Compound  Case  Method  Remark  Result
gas-phase reaction CH2CHNCH2 → CH2NH + C2H2  -  CCSD(T)//PBE0-D3(BJ)  not checked against measurements  reaction enthalpy at 298 K 148.7 kJ/mol
gas-phase reaction ScMe3 + H2O → ScMe2(OH) + CH4  -  ωB97M-V//PBE0-D3(BJ)  not checked against measurements  reaction enthalpy at 298 K -198.1 kJ/mol; Gibbs energy of reaction at 298 K and 1 bar -192 kJ/mol; Gibbs energy of reaction at 500 K and 1 bar -188 kJ/mol; Gibbs energy of reaction at 700 K and 1 bar -183 kJ/mol
gas-phase reaction Si(OCH3)3(CH2CH2CH3) + Si(OH)(OSiH3)3 → Si(OCH3)2(CH2CH2CH3)(OSi(OSiH3)3) + CH3OH  second reactant: a molecular model of a lone silanol; surface modeled: silica  ωB97M-V//ωB97X-D3(BJ)  not checked against measurements  reaction enthalpy at 298 K -39.8 kJ/mol; Gibbs energy of reaction at 100 °C and 1 bar -17.0 kJ/mol; Gibbs energy of reaction at 200 °C and 1 bar -11.4 kJ/mol; Gibbs energy of reaction at 300 °C and 1 bar -5.8 kJ/mol; Gibbs energy of reaction at 400 °C and 1 bar -0.2 kJ/mol
gas-phase reaction AsMe3 + HF → AsMe2F + CH4  -  r²SCAN-D4//PBE0-D3(BJ)  -  reaction enthalpy at 298 K -62.6 kJ/mol